B substituting for Si at the Σ3 (112)[1-10] symmetric tilt grain boundary in diamond-cubic Si (most stable site, charge 0, one solute atom per 1.45 nm²) was studied in r²SCAN (remark: a carrier is delocalized, so it depends on the cell's size), where its r_min(B–Si) measured from the solute equals 2.01 angstrom, its B solute charge from Bader analysis equals -1.86 e and its volume of the Voronoi polyhedron around the B solute equals 13.9 Å3.